First-principles data

| formula | method | unrelaxed separation energy per unit area [J m⁻²] | interfacial spacing [Å] | work function Φ of the contact [eV] | sheet-induced vacuum level shift [eV] |
|---|---|---|---|---|---|
| monolayer SnS2 on NbS2 | r2SCAN+rVV10 | 0.243 | 3.31 | 6.29 | -0.139 |